First-principles data

At the r2SCAN+rVV10 level, a top La atom (originally bonded to 9 F) carrying 2 CH3COO (the surface has 2 F fewer) on LaF₃ (0001) (A = 1.33 nm² per surface cell) shows a Bader charge of the La atom of 2.38 e, a total Bader charge of the ligands of -1.52 e, an outward displacement of the La atom of 0.06 Å, a length of the La atom's shortest bond to the surface of 2.41 Å and a number of the La atom's remaining bonds to the surface of 8.